Simulation summary

non-crystalline Nb2O5, reaction Nb-O + H2S → Nb-SH + H-O of one molecule with one Nb-O bond, scission of one 1.83 Å bond chosen for its low-energy product, with 5 O around the attacked niobium and 2 Nb subtending 109° at the leaving oxygen | transition-state theory on r²SCAN+rVV10 (remark: not checked against measurements; a learned potential made the glass; the attacked bond doesn't fully break; no tunnelling or back reaction) | log10 of the pre-exponential factor in s⁻¹ at 25 °C, including the zero-point contribution: 14.2 | log10 of the pre-exponential factor in s⁻¹ at 400 °C, including the zero-point contribution: 13.5 | log10 of the pre-exponential factor in s⁻¹ at 900 °C, including the zero-point contribution: 13.4
a 2-atom Ta cluster on bare ZrN(100), lowest form found, unreacted with the surface | DFT-PBEsol (remark: the same calculation in r2SCAN+rVV10 missed its lab check) | average adatom–adatom binding energy per atom of the cluster, isolated-adatom reference (positive = attractive): 1.18 eV | energy to remove one atom from the cluster as an isolated adatom: 2.37 eV | formation energy per atom relative to the bulk metal: 2.46 eV | binding energy per atom relative to free atoms (positive = bound): 6.47 eV
bare Ta(110), ordered monolayer of the phosphonic acid C12H24F3O3P (R-PO(OH)2 → RPO3H* + ½ H2, R = 12,12,12-trifluorododecyl), 3.26 molecules per nm², 1 per cell | optB88-vdW on rev-vdW-DF2 geometries (remark: this kind of calculation missed its lab check; such changes were mostly too negative; noisy by about 0.05 eV) | work-function modification Δϕ due to the coating: -1.83 eV
8-formula-unit SrHfO3 perovskite supercell with 1 Zn substituted for Hf and 2 La for Sr, most stable of the configurations tested, unstressed, P1 space group | DFT-PBEsol (remark: not checked against measurements) | lowest non-acoustic phonon frequency at the gamma point (40-atom cell, LO-TO splitting omitted): 58 1/cm | maximum zone-center optical frequency ω_max for the 40-atom cell excluding LO-TO splitting: 790 1/cm
gas-phase ligand exchange Ti(CH3)CpCl2 + Al(CH3)3 → Ti(CH3)2CpCl + Al(CH3)2Cl | r²SCAN-D4//ωB97X-D3(BJ) (remark: not checked against measurements) | singlet TS enthalpy at 298 K with respect to the isolated reactants (step 2 of 2): 4.1 kJ/mol
the gas-phase oxidative addition Rh(CH2CHCH2)(CO) + CH3OH → RhH(CH2CHCH2)(CH3O)(CO) | transition-state theory with Eckart tunneling on PW6B95-D3(BJ)//ωB97X-D3(BJ) (remark: the same calculation in ωB97M-V missed its lab check on rates; may be far slower at low pressure) | log10 of the high-pressure-limit rate constant (cm³ molecule⁻¹ s⁻¹) at 100 °C: -22.2 | log10 of the high-pressure-limit rate constant (cm³ molecule⁻¹ s⁻¹) at 200 °C: -20.6 | log10 of the high-pressure-limit rate constant (cm³ molecule⁻¹ s⁻¹) at 300 °C: -19.5 | log10 of the high-pressure-limit rate constant (cm³ molecule⁻¹ s⁻¹) at 400 °C: -18.8
gaseous InBr3(C2H4), name: tribromo(ethylene)indium | binary-encounter-Bethe (BEB) theory on G0W0 levels//ωB97X-D3(BJ) (remark: this method missed its lab check) | maximum total ionisation cross section by electron impact: 21.9 Å²
InN (indium(III) nitride), substitutional titanium on the indium site, charge state +1, free-carrier scattering neglected, directionally averaged | r²SCAN + T-matrix and Boltzmann transport (remark: this method missed its lab check on dopants that give free carriers; the defect's scattering is probably a little low) | threshold defect concentration (10% decrease in lattice thermal conductivity κ_lat, 300 K): 7.5e+18 cm^-3 | threshold defect concentration (50% decrease in lattice thermal conductivity κ_lat, 300 K): 1.6e+20 cm^-3
atomic O adsorbate/Ir(100) system | RPBE//rev-vdW-DF2 (remark: the same calculation in rev-vdW-DF2 missed its lab check) | ΔE_form (ref. H2O(g) and H2(g)): 0.67 eV
GaN (gallium(III) nitride), substitutional tungsten on the gallium site, 1 × 10^20 defects per cm^3, each with charge +1 and 2 unpaired electrons, no scattering by free carriers, mean over crystal directions | r²SCAN + T-matrix and Boltzmann transport (remark: this method missed its lab check on dopants that give free carriers; the defect's scattering is probably a little low; leaves out scattering by the defect's spin or reorientation) | relative reduction in κph (300 K): 60 % | additional thermal resistivity at 300 K: 6.4 m K/kW
GaAs (gallium(III) arsenide), substitutional tin on the gallium site neighboring a hydrogen interstitial, charge +1, spin 1/2, about C3v symmetry, nucleus: As with 3 Ga at 2.47 Å and 1 Sn at 2.60 Å, 2.6 Å from the atom with the most spin, mean of 3 alike | PBEsol on HSE06 geometries (remark: this charge is never the stable one; the isotropic part lacks core polarization; in a test radical the isotropic part was over 25% off the all-electron value) | ⁷⁵As isotropic hyperfine coupling constant a_iso: 24.9 MHz | b(⁷⁵As) (anisotropic hf term, A∥ = a + 2b): 24.8 MHz
gas-phase dissociative electron attachment e⁻ + Hf(NMe2)(OH)3 → Hf(NMe2)(OH)2⁻ + OH | CCSD(T)//ωB97X-D3(BJ) (remark: not checked against measurements) | thermodynamic threshold energy at 0 K: 5.16 eV
AlN(0001) with 3/4 ML of F (1 ML = one per top-layer Al atom), surface Al atom (bonded to 3 N, and to S of the adsorbate; 1.8 Å below the adsorbate-free surface's top heavy atom) beside intact adsorbed EtSH, surface coverage 1.00 nm⁻² | r²SCAN ΔSCF on r²SCAN+rVV10 geometries (remark: its lab check passed, but had no case like this; the slab has an unscreened polarization field; the slab's own field lowers the top's lines by roughly 0.55 eV against the substrate's; a bond of the surface opens) | XPS chemical shift of Al 2p3/2 from the substrate component: 0.03 eV | initial-state term of ΔEB(Al 2p3/2) relative to the substrate line: 0.02 eV
zinc-blende Si0.5Ge0.5, substitutional gallium on the silicon site neighboring a missing germanium atom, chemically ordered alloy, total spin moment of 1 μ_B in the 0 charge state and 2 μ_B in the -1 charge state | HISS + one-dimensional multiphonon theory with HSE06 coupling (remark: the same atoms are lower as another defect; the spin is unsure; the carrier changes its orbital on the way; from an extrapolated curve; other routes probably dominate; such values missed their lab check badly, and real capture can be far faster) | electron capture cross section by direct multiphonon emission at 300 K for the defect in charge state 0: 1.9e-21 cm² | direct non-radiative multiphonon capture cross-section for holes at 300 K, defect initially in charge state -1: 3.9e-17 cm²
GaF3(01-12) at its fivefold site, reaction Ga(dmae)2* + F* → Ga vacancy + GaF(dmae)2(g) (dmae = 2-dimethylaminoethoxide) at a top Ga atom (originally bonded to 5 F), 2.01 nm² surface cell | ωB97M-V//r²SCAN+rVV10 (remark: not checked against measurements; a state may be metastable) | etch product desorption energy: 5.84 eV
free monolayer of h-BN, one impact of a neutral 25 eV Cl atom, normal incidence, on a line 0.71 Å from B and 0.73 Å from N, both at the top, slab at 0 K, depth measured down from the highest host atom, negative above it | r²SCAN molecular dynamics (remark: one trajectory, not a mean) | increase in potential energy at t = 0.8 fs: -0.27 eV | increase in potential energy at t = 6.1 fs: -0.39 eV | increase in potential energy at t = 11.5 fs: -0.02 eV | increase in potential energy at t = 16.9 fs: 4.11 eV | increase in potential energy at t = 22 fs: 11.79 eV | increase in potential energy at t = 25.2 fs: 10.65 eV